formula	case	theory	remark	result
amorphous In-Ga-O with In:Ga = 2:1	Ga atom (bonded to 5 O at 1.90 to 2.10 Å), no defects, quench #5	r2SCAN meta-GGA	such values missed their lab check; a learned potential made the glass	⁷¹Ga quadrupole coupling constant (C_Q) 10.7 MHz; ηQ 0.72
amorphous Ga-Zn-O with Ga:Zn = 2:1	Ga atom (bonded to 4 O at 1.81 to 1.89 Å), no defects, quench #5	HSE06 on r2SCAN geometries	such values missed their lab check; a learned potential made the glass	⁷¹Ga quadrupole coupling constant (C_Q) 17.1 MHz
surface reaction CH₃CH₂I* → C₂H₅* + I* over Mo(110) in the presence of 2.3 adsorbed acac groups per nm²	1.75 nm² cell, acac: acetylacetonate	RPBE//rev-vdW-DF2	the layer has a lower arrangement that the search missed; any barrier to entering the layer is left out	transition-state energy relative to the gas-phase reactant 1.34 eV
dissociation step RuCl₂(CO)₃(a) → RuCl₂(CO)₂(a) + CO(a) on the Al-terminated RuAl(100) slab with extra Al preadsorbed at an areal density of 14.9 nm⁻²	periodic surface cell of 1.07 square nanometres	r2SCAN+rVV10//rev-vdW-DF2	the same calculation in rev-vdW-DF2 missed its lab check on clean surfaces' barriers; it may split as it lands; the layer is metastable; only an estimate, as no saddle converged; further bonds break past the saddle	transition-state energy relative to the adsorbed reactant 1.02 eV